Calculated properties

Task: estimate the DFT-PBE result for a (111) slab of B2 ZrIr.
Answer: surface formation energy 1.51 J m⁻²